formation of Ga(CH3CH)(C2H5)2 and H2 from Ga(C2H5)3 and a free H atom via gas-phase abstraction
functional: ωB97X-D3(BJ)
Hirshfeld stockholder charge on the first product's gallium atom: 0.46 e
new H-H bond length (product 2): 0.76 Å
Mayer bond order of the new H-H bond in the second product: 1.00

RhH adsorbate on Rh(111)
functional: rev-vdW-DF2
remark: this method missed its lab check
ΔE_form with Rh(s) and H2(g) as reference states: 0.99 eV

In-substituted wurtzite AlN (8.33% cation-site substitution), (0001) film at 0% biaxial strain, one quasi-random Al44In4N48 cell
functional: r²SCAN+rVV10
volume per cation site: 21.48 Å³
lattice parameter ratio c/a: 1.605
mean wurtzite internal parameter u: 0.3812
mean biaxial stress (tension positive): 0.0 GPa

baddeleyite-type TiO2 with 3 Hf for Ti in 8 formula units, one quasi-random cell, stress-free, space group P1
functional: HSE06 on r²SCAN+rVV10 geometries
remark: not checked against measurements; the baddeleyite-type cell's phonons weren't tested
calculated energy gap: 4.16 eV

reaction Ru(EtCp)(dmpd)* → Ru(CH3C(CH)CHC(CH2)CH3)(EtCp)* + H* on Ru(0001) precovered with 5.0 H per nm², 1.59 nm² cell, dmpd: 2,4-dimethylpentadienyl
functional: optB88-vdW//rev-vdW-DF2
remark: the same calculation in rev-vdW-DF2 missed its lab check on clean surfaces' barriers; the search may have missed a lower arrangement of the layer; any barrier to entering the layer is left out
energy of the activated complex relative to the reactant in the gas phase: -0.83 eV

gaseous AsO2I, name: iododioxoarsenic
functional: ωB97X-D3(BJ)
As partial atomic charge (Hirshfeld): 0.60 e
Hirshfeld partial charge on each oxygen atom: -0.34 e
I partial atomic charge (Hirshfeld): 0.09 e

otherwise clean GaN(11-20), reaction H2O(g) + H* → OH* + H2(g) (exchange with a surface group; the molecule's H atom bonds to the surface group's H atom, and the rest of the molecule stays on the surface) at a surface Ga atom, 1.14 nm² cell
functional: HSE06-D3(BJ)//r²SCAN+rVV10
remark: not checked against measurements; the barrier may be largely the molecule's release from another site
ΔE‡ relative to the adsorbed reactants: 1.90 eV
transition state energy ETS referenced to the non-interacting reactants: 0.22 eV
ΔE‡_rev (adsorbed products → TS): 0.83 eV

a-InGaZnO4 obtained at a quenching rate of 270 K ps⁻¹, In atom (bonded to 5 O at 2.05 to 2.22 Å), defect-free, quenched sample 8
functional: r2SCAN
remark: such values missed their lab check, which had only other elements; a learned potential made the glass
¹¹⁵In quadrupolar coupling constant C_Q: 272 MHz
EFG asymmetry parameter η: 0.45

polar orthorhombic Hf0.5Zr0.5O2 (space group Pca2_1) with 3.12% of the cations replaced by Y and 3.12% by Ta, stress-free, one quasi-random Hf15Zr15YTaO64 cell
functional: r²SCAN+rVV10
volume per cation site: 33.59 Å³
average anion off-centering along the polar direction, relative to the fluorite sites: 0.286 Å

the sublimation 1/2 Co2(CO)8(s) → CoC4O4(g), molecular crystal, space group P21/m, 4 formula units per primitive cell
functional: r²SCAN+rVV10//rev-vdW-DF2
remark: the same calculation in rev-vdW-DF2 missed its lab check on differences between like compounds
sublimation energy at 0 K without ZPE: 140.4 kJ mol⁻¹
sublimation enthalpy ΔH_sub at 298 K: 133.3 kJ mol⁻¹

Pca2₁ Hf0.5Zr0.5O2 with 12.5% Y on cation sites, compensated by vacancies on 3.12% of O sites, stress-free, one quasi-random Hf14Zr14Y4O62 cell
functional: PBEsol
one third of the trace of the static dielectric tensor at fixed strain: 25.9
clamped static relative permittivity along a (long axis): 21.7
clamped static relative permittivity along b: 26.0
κ along the polar axis c (static, fixed strain): 29.9

wurtzite zinc oxide, averaged over directions
functional: r²SCAN + Boltzmann transport (3- and 4-phonon and isotope scattering)
remark: not checked against measurements
κph at 300 K for a 20 nm phonon-boundary scattering length: 11.0 W/(m K)
κph at 300 K for a 100 nm phonon-boundary scattering length: 22.2 W/(m K)
κph at 300 K for a 1000 nm phonon-boundary scattering length: 36.7 W/(m K)

polar orthorhombic (Pca21) ZrO2, clamped to the polar phase's (111) plane at +3% biaxial strain, in its own lowest orientation
functional: LDA
remark: not checked against measurements
energy above the polar Pca2_1 film: 0.0 meV per formula unit

cubic aluminum [Fm-3m, cubic], Cu-S complex (substitutional Cu and off-center substitutional S on two Al sites), 108-site supercell
functional: PBEsol on rescaled r²SCAN geometries
remark: not checked against measurements; takes r2SCAN's k-mesh correction, which is too large for this functional; may include binding to the vacancy beside S; may not be converged with the k-mesh; only an order of magnitude, with no vibrational entropy
common logarithm of the equilibrium pair formation constant at 100 °C (pairs over the product of unbound solutes, each normalised per host atom, at infinite dilution): 2.2
common logarithm of the equilibrium pair formation constant at 400 °C (pairs over the product of unbound solutes, each normalised per host atom, at infinite dilution): 1.7

H at an interstitial site in amorphous Ga-Zn oxide (Ga:Zn = 1:1 at. ratio), charge -1, as a hydroxyl whose O is bonded to Zn at 1.92 Å, Zn at 1.96 Å, Zn at 2.38 Å, with the next O 1.74 Å from H
functional: r2SCAN
remark: a learned potential made the glass; this method's wavenumbers just missed their lab check
harmonic ν(O-H): 3437 1/cm
O-H bond length: 0.977 Å
Bader net charge on hydrogen: 0.61 e

oxygen vacancy near the a-HfO2/a-Al2O3 interface, 0.1 Å into the amorphous Al2O3 from interface 1, total charge +2, reaction: H in the O vacancy + H on a nearby anion → the vacancy + H2
functional: r²SCAN + harmonic transition-state theory
remark: one path at one site in one model; more than one step, with one saddle converged; only H's modes are counted, with one too many at the saddle; no tunnelling; not checked against measurements
kf,H/kf,D at 125 °C: 1.3
kf,H/kf,D at 400 °C: 1.1
H/D KIE for the reverse step at 125 °C: 0.9
H/D KIE for the reverse step at 400 °C: 1.0

4H-silicon carbide [P63mc, hexagonal], vacant C site, on the quasi-cubic site of C, net spin 0 μB at charge 0 and 1 μB at charge -1
functional: HSE06
remark: one charge is never the lowest (negative U)
(0/-) defect level above the top of the valence band: 2.76 eV
(0/-) defect level below the bottom of the conduction band: 0.38 eV

β-silicon nitride, Sb-for-N substitution, on the N site with 3 Si neighbours at a mean 1.74 Å, net spin 1 μB at charge -3 and 0 μB at charge -4
functional: HSE06
remark: it has rearranged away from the named sites; one charge is never the lowest (negative U); an unsure charge correction
(3-/4-) defect level above the top of the valence band: 5.05 eV
(3-/4-) defect level below the bottom of the conduction band: 0.72 eV

electron-impact ion-pair formation from gas-phase RuH2(CO)3 giving RuH(CO)3⁺ and H⁻
functional: ωB97M-V//ωB97X-D3(BJ)
remark: not checked against measurements
thermodynamic threshold (T = 0 K): 9.31 eV

an O vacancy near the interface of amorphous Al2O3 on amorphous In3GaZn2O8, 0.4 Å into the amorphous Al2O3 from interface 1, total charge 0, reaction: the O vacancy + H2 → 2 H on its cations
functional: r2SCAN
remark: one path at one site in one model; may include a change elsewhere in the stack; not checked against measurements
final-state energy, EFS, with the bare neutral site and H2 in the gas phase as the energy zero: -0.71 eV

CHC adsorbed on N/Ti-terminated TiN(100)
functional: optB88-vdW//rev-vdW-DF2
remark: the same calculation in rev-vdW-DF2 missed its lab check
formation energy relative to CH4(g) and H2(g): 3.88 eV

amorphous HfO2 with 6.7 OH/nm², SnCl4 adsorbed, 1.19 nm² cell
functional: transition-state theory on rev-vdW-DF2//r²SCAN+rVV10
remark: not checked against measurements; one patch of a glass that a learned potential made
molecular desorption activation energy from the local Arrhenius slope at 250 °C: 1.63 eV
log10 k_des (k_des in s⁻¹) for desorption of the intact molecule at 150 °C: -1.5
log10 k_des (k_des in s⁻¹) for desorption of the intact molecule at 250 °C: 2.2
log10 k_des (k_des in s⁻¹) for desorption of the intact molecule at 350 °C: 4.7
log10 k_des (k_des in s⁻¹) for desorption of the intact molecule at 450 °C: 6.5

(11-20) 4H-SiC with a nitrided SiO2 dielectric, C dangling bond (backed by three Si) (charge -1; 0.7 Å into the 4H-SiC from the interface; nearest its centre are C at 0.0 Å, Si at 1.8 Å and Si at 1.8 Å) in a stack
functional: PBEsol on HSE06 geometries
remark: atoms' shifts narrowly missed their lab check; one small model of the interface
defect-induced C 1s core-level binding-energy shift without final-state effects, for an individual atom 0.0 Å from the defect centre: -1.86 eV
defect-induced initial-state Si 2p binding-energy shift averaged over 3 atoms 1.8 Å from the defect center: -0.93 eV
defect-induced O 1s core-level binding-energy shift without final-state effects, for an individual atom 2.8 Å from the defect centre: -0.67 eV
defect-induced N 1s core-level binding-energy shift without final-state effects, for an individual atom 3.0 Å from the defect centre: -0.64 eV
defect-induced O 1s core-level binding-energy shift without final-state effects, for an individual atom 3.0 Å from the defect centre: -0.68 eV
defect-induced initial-state C 1s binding-energy shift averaged over 3 atoms 3.0 Å from the defect center (lower-valued of 2 site types at that distance): -0.63 eV

thermal ALD of iridium on (111)-oriented iridium by consecutive exposures to Ir(C2H4)2(acetylacetonate), O3 and H2, doses: 10 Pa for 2 s then 100 Pa for 10 s then 100 Pa for 10 s, with 5 s purges, acac: acetylacetonate
functional: a mean-field microkinetic model on r²SCAN+rVV10//rev-vdW-DF2 (worse than guessing on published processes)
remark: this model missed its lab check; the model has no sink for the precursor's carbon, so any that stays limits growth; no sign that the precursor is stable
atomic layer deposition window, upper temperature (scanned 50–400 °C): 400 °C

conversion of the ring species cyclo[CCCH2CCHCHCHCH]* to cyclo[CCCH2CCCHCHCH]* with release of H* onto Al/Ir-terminated IrAl(110)
functional: rev-vdW-DF2
remark: this method missed its lab check
Ea from the adsorbed reactant: 0.86 eV

orthorhombic Hf0.5Zr0.5O2 slab between the (111) surfaces of two TiN electrodes, with a further 5.6 O atoms per square nanometre, Ti atom (bonded to 3 N at 2.08 to 2.09 Å and 2 O at 2.17 to 2.29 Å; 3.5 Å from the defect's centre; in the electrode's outer plane that the polarization points towards) at F on O's site (2.0 Å into the orthorhombic Hf0.5Zr0.5O2 from the electrode's outer plane that the polarization points towards) in a stack
functional: PBEsol ΔSCF on r²SCAN geometries
remark: atoms' shifts narrowly missed their lab check; one small model of the interface; the oxide has a head-to-head domain wall
ΔBE (Ti 2p, same atom, with defect minus without): -0.24 eV
Ti 2p core-level shift in the initial-state approximation, with respect to the same atom in the absence of the defect: -0.33 eV
final-state term of ΔEB(Ti 2p) relative to the same atom in the defect-free model: 0.09 eV

the gas-phase dissociative electron attachment e⁻ + SeBr(NH2) → Se(NH2)⁻ + Br
functional: B2GP-PLYP-D3(BJ)//ωB97X-D3(BJ)
remark: not checked against measurements
thermodynamic threshold (T = 0 K): 0.74 eV

wurtzite indium nitride, P-for-In substitution, charge +2, no free-carrier scattering, averaged over directions
functional: PBEsol (partly with r²SCAN force constants) + T-matrix and Boltzmann transport
remark: the same calculation in r2SCAN missed its lab check on dopants that give free carriers; the defect's scattering is probably a little low; the host's gap nearly or wholly closes in this functional
defect density threshold for 10% suppression of κph at T = 300 K: 4.6e+18 cm^-3
defect density threshold for 50% suppression of κph at T = 300 K: 8.9e+19 cm^-3

OSG (SiCOH) with one methyl group per three Si atoms (modeled as Si30C10O55H30), one Xe atom
functional: PBE0-D3(BJ) on r²SCAN+rVV10 geometries
remark: not checked against measurements; the glass is a bond-switching model
ΔE_sol (free gas → lowest-energy site, negative if exothermic, median over 5 cells): -0.31 eV

amorphous In-Zn oxide (In:Zn = 2:1), O atom (bonded to 2 In and 2 Zn at 1.97 to 2.30 Å), defect-free, quenched sample 2
functional: HSE06 on r²SCAN geometries
remark: such values missed their lab check; a learned potential made the glass
¹⁷O quadrupolar coupling constant C_Q: 2.46 MHz

non-crystalline Ga2O3, O atom (neighbours Ga at 1.85 Å (which has 4 O), Ga at 1.86 Å (4 O), Ga at 1.99 Å (4 O); 3.24 Å from the defect) at an O vacancy holding two H (charge +1; as one H on metal and a hydroxyl; the missing O was bonded to 3 Ga; nearest metals Ga at 1.9 Å, Ga at 1.9 Å, Ga at 2.5 Å, Ga at 3.3 Å and Ga at 3.5 Å)
functional: r2SCAN
remark: a learned potential made the glass; this form is never the stable one in HSE06
integrated s spin density within the atom's PAW sphere: 0.016 electrons
p-orbital spin population in the atom's PAW sphere: 0.059 electrons

wurtzite Al0.75Sc0.25N with zirconium substituted on 6.25% of cation sites and a compensating cation-vacancy concentration of 2.08% of cation sites, (0001) film at +3% biaxial strain, one quasi-random Al32Sc12Zr3N48 cell, single domain
functional: r²SCAN+rVV10
clamped-ion elastic stiffness C33: 337 GPa